Task: estimate the HSE06 result for MoCu (Pmma).
Answer: volume 14 Å³/atom